isolated In adatom at the A-type step (square microfacet) of Ru(0001) | transition-state theory on r²SCAN+rVV10 with PBEsol's prefactor (remark: this method missed its lab check on barriers; the slab's magnetism may be an artefact) | rate constant k(25 °C) per path for hops along the step's lower edge 350000 s⁻¹ | rate constant k(100 °C) per path for hops along the step's lower edge 8.3e+06 s⁻¹ | rate constant k(250 °C) per path for hops along the step's lower edge 3.1e+08 s⁻¹ | rate constant k(400 °C) per path for hops along the step's lower edge 2.3e+09 s⁻¹